Computed values

According to r2SCAN, SnGeBiSb3Te8 (Pm, monoclinic) has an energy of mixing from Ge2BiSb3Te8 and Sn2BiSb3Te8 in the Pm structure of 4.839 meV/atom.